Q: What does HSE06 with spin-orbit coupling give for AgAl₃As₂Te₂ (C2, monoclinic)?
A: The offset of the lowest direct bandgap above the fundamental bandgap (HSE06 hybrid functional with spin–orbit interaction) is 0.00 eV and the HSE06 band gap reduction due to spin-orbit coupling is 0.15 eV.

Task: estimate the HSE06 with spin-orbit coupling result for Y₄O₄S₃ (Amm2, orthorhombic).
Answer: offset of the lowest direct bandgap above the fundamental bandgap (HSE06 hybrid functional with spin–orbit interaction) 0.00 eV and HSE06 band gap reduction due to spin-orbit coupling 0.00 eV

Task: estimate the HSE06 with spin-orbit coupling result for B20 RuSi.
Answer: offset of the lowest direct bandgap above the fundamental bandgap (HSE06 hybrid functional with spin–orbit interaction) 0.09 eV and HSE06 band gap reduction due to spin-orbit coupling 0.10 eV

Q: What does HSE06 with spin-orbit coupling give for HfZr₂N₄ (Cmcm, orthorhombic)?
A: The offset of the lowest direct bandgap above the fundamental bandgap (HSE06 hybrid functional with spin–orbit interaction) is 0.24 eV and the HSE06 band gap reduction due to spin-orbit coupling is 0.00 eV.

Q: What does HSE06 with spin-orbit coupling give for ZnAlSbTe (R3m, rhombohedral)?
A: The offset of the lowest direct bandgap above the fundamental bandgap (HSE06 hybrid functional with spin–orbit interaction) is 0.00 eV and the HSE06 band gap reduction due to spin-orbit coupling is 0.24 eV.

Q: What does HSE06 with spin-orbit coupling give for orthoenstatite MgSiO₃?
A: The offset of the lowest direct bandgap above the fundamental bandgap (HSE06 hybrid functional with spin–orbit interaction) is 0.00 eV and the HSE06 band gap reduction due to spin-orbit coupling is 0.00 eV.

Q: What does HSE06 with spin-orbit coupling give for chalcopyrite CuGaTe₂?
A: The offset of the lowest direct bandgap above the fundamental bandgap (HSE06 hybrid functional with spin–orbit interaction) is 0.00 eV and the HSE06 band gap reduction due to spin-orbit coupling is 0.25 eV.

Q: What does HSE06 with spin-orbit coupling give for CsSbS₂ (P2₁/c, monoclinic)?
A: The offset of the lowest direct bandgap above the fundamental bandgap (HSE06 hybrid functional with spin–orbit interaction) is 0.17 eV and the HSE06 band gap reduction due to spin-orbit coupling is 0.02 eV.

Q: What does HSE06 with spin-orbit coupling give for Ga2Te5 (C2/m)?
A: The offset of the lowest direct bandgap above the fundamental bandgap (HSE06 hybrid functional with spin–orbit interaction) is 0.28 eV and the HSE06 band gap reduction due to spin-orbit coupling is 0.02 eV.

Task: estimate the HSE06 with spin-orbit coupling result for Ba₄Hf₃O₁₀ (I4/mmm, tetragonal).
Answer: offset of the lowest direct bandgap above the fundamental bandgap (HSE06 hybrid functional with spin–orbit interaction) 0.04 eV and HSE06 band gap reduction due to spin-orbit coupling 0.02 eV

Task: estimate the HSE06 with spin-orbit coupling result for K₂LiGaAs₂ (Cmce, orthorhombic).
Answer: offset of the lowest direct bandgap above the fundamental bandgap (HSE06 hybrid functional with spin–orbit interaction) 0.03 eV and HSE06 band gap reduction due to spin-orbit coupling 0.06 eV

Q: What does HSE06 with spin-orbit coupling give for Sr₃Ta₆Si₄O₂₆ (P-62m, hexagonal)?
A: The offset of the lowest direct bandgap above the fundamental bandgap (HSE06 hybrid functional with spin–orbit interaction) is 0.00 eV and the HSE06 band gap reduction due to spin-orbit coupling is 0.02 eV.

Task: estimate the HSE06 with spin-orbit coupling result for KAgGeF₆ (P312, trigonal).
Answer: offset of the lowest direct bandgap above the fundamental bandgap (HSE06 hybrid functional with spin–orbit interaction) 0.03 eV and HSE06 band gap reduction due to spin-orbit coupling 0.12 eV

Task: estimate the HSE06 with spin-orbit coupling result for wurtz-stannite AgCd₂GaS₄.
Answer: offset of the lowest direct bandgap above the fundamental bandgap (HSE06 hybrid functional with spin–orbit interaction) 0.00 eV and HSE06 band gap reduction due to spin-orbit coupling 0.01 eV

Task: estimate the HSE06 with spin-orbit coupling result for pyrochlore Y2Hf2O7 (Fd-3m).
Answer: offset of the lowest direct bandgap above the fundamental bandgap (HSE06 hybrid functional with spin–orbit interaction) 0.00 eV and HSE06 band gap reduction due to spin-orbit coupling 0.08 eV

Task: estimate the HSE06 with spin-orbit coupling result for SiTe (Pnma, orthorhombic).
Answer: offset of the lowest direct bandgap above the fundamental bandgap (HSE06 hybrid functional with spin–orbit interaction) 0.03 eV and HSE06 band gap reduction due to spin-orbit coupling 0.03 eV

Task: estimate the HSE06 with spin-orbit coupling result for BiCuP₂Se₆ (R-3, rhombohedral).
Answer: offset of the lowest direct bandgap above the fundamental bandgap (HSE06 hybrid functional with spin–orbit interaction) 0.19 eV and HSE06 band gap reduction due to spin-orbit coupling 0.32 eV

Task: estimate the HSE06 with spin-orbit coupling result for t-HfO₂.
Answer: offset of the lowest direct bandgap above the fundamental bandgap (HSE06 hybrid functional with spin–orbit interaction) 0.07 eV and HSE06 band gap reduction due to spin-orbit coupling 0.00 eV

Q: What does HSE06 with spin-orbit coupling give for Ca₂AgGaTe₄ (I-42m, tetragonal)?
A: The offset of the lowest direct bandgap above the fundamental bandgap (HSE06 hybrid functional with spin–orbit interaction) is 0.07 eV and the HSE06 band gap reduction due to spin-orbit coupling is 0.22 eV.

Q: What does HSE06 with spin-orbit coupling give for RbSnH (P21/m)?
A: The offset of the lowest direct bandgap above the fundamental bandgap (HSE06 hybrid functional with spin–orbit interaction) is 0.01 eV and the HSE06 band gap reduction due to spin-orbit coupling is 0.05 eV.

Q: What does HSE06 with spin-orbit coupling give for SrGa₂As₂ (P2₁/c, monoclinic)?
A: The offset of the lowest direct bandgap above the fundamental bandgap (HSE06 hybrid functional with spin–orbit interaction) is 0.24 eV and the HSE06 band gap reduction due to spin-orbit coupling is 0.01 eV.

Q: What does HSE06 with spin-orbit coupling give for K₂GeF₆ (P6₃mc, hexagonal)?
A: The offset of the lowest direct bandgap above the fundamental bandgap (HSE06 hybrid functional with spin–orbit interaction) is 0.00 eV and the HSE06 band gap reduction due to spin-orbit coupling is 0.01 eV.

Q: What does HSE06 with spin-orbit coupling give for HgCdPCl (Pmma)?
A: The offset of the lowest direct bandgap above the fundamental bandgap (HSE06 hybrid functional with spin–orbit interaction) is 0.00 eV and the HSE06 band gap reduction due to spin-orbit coupling is -0.01 eV.

Task: estimate the HSE06 with spin-orbit coupling result for orthorhombic Zr₃N₄.
Answer: offset of the lowest direct bandgap above the fundamental bandgap (HSE06 hybrid functional with spin–orbit interaction) 0.02 eV and HSE06 band gap reduction due to spin-orbit coupling 0.00 eV